{"compound": "PtSrSO6", "space_group": "P312", "method": "DFT (LDA)", "remark": "doubtful: it includes the strain energy of another functional's geometry", "ΔE_f [eV atom⁻¹]": -1.75}
{"compound": "Sn4Ag4CaBa", "space_group": "Cmmm", "method": "r²SCAN+SOC", "ΔE_f [eV atom⁻¹]": -0.36}